{"formula": "bismuth arsenide (BiAs)", "sg": "R3m, #160", "case": "(11-20) surface, 16.7 Å film", "xc": "DFT-PBEsol", "remark": "doubtful: the k-points may have missed a band edge, or a crossing of bands", "ionization energy [eV]": 4.64}